We ran unimolecular rate theory on CCSD(T)//PBE0-D3(BJ) on gaseous IrO3 (N$_{2}$ bath gas at 100 Pa, reactant at 10 Pa) (remark: the same calculation in ωB97M-V missed its lab check on main-group rates; the program warned about an electronic state) and found that its upper bound on the total one-step unimolecular decomposition rate constant, as log10(k/s⁻¹), at 100 °C is -43.7, its upper bound on the total one-step unimolecular decomposition rate constant, as log10(k/s⁻¹), at 200 °C is -31.8, its upper bound on the total one-step unimolecular decomposition rate constant, as log10(k/s⁻¹), at 300 °C is -24.2 and its upper bound on the total one-step unimolecular decomposition rate constant, as log10(k/s⁻¹), at 400 °C is -18.8.
We ran unimolecular rate theory on CCSD(T)//PBE0-D3(BJ) on gaseous IrH(PF3)4 (10 Pa in 100 Pa of N2) (remark: the same calculation in ωB97M-V missed its lab check on main-group rates) and found that its upper bound on the total one-step unimolecular decomposition rate constant, as log10(k/s⁻¹), at 100 °C is -2.5 and its upper bound on the total one-step unimolecular decomposition rate constant, as log10(k/s⁻¹), at 200 °C is 2.3.